monoclinic Cs2YCuI6 (space group C2/m) was studied in r2SCAN+rVV10, where its volume equals 41 Å³/atom.

Ho2O2(SO4) (space group C2/c) was studied in r2SCAN shifted to the HSE06 gap (remark: 4f levels left out), where its onset of direct absorption at 1 per μm equals 7.24 eV, its calculated onset above band gap equals 0.10 eV, its onset of direct absorption at 10 per μm equals 7.53 eV, its direct absorption at 589 nm equals 0.00 per μm and its efficiency of an ideal solar cell 0.5 μm thick by direct absorption equals 0.0 %.

monoclinic Sr5AuP (space group P21/m) was studied in r2SCAN meta-GGA, where its resistivity times mean free path along worst axis equals 274 ×10⁻¹⁶ Ω m² and its spin polarisation of current equals 13 %.

Within r2SCAN meta-GGA, Y2Rh6Si (space group Fm-3m) is found to have an interband ε2 (0.5 eV) of 58, an interband ε2 (0.75 eV) of 29, an interband ε2 (1 eV) of 27, an interband ε2 (1.25 eV) of 24, an interband ε2 (1.5 eV) of 15 and an interband ε2 (2 eV) of 31.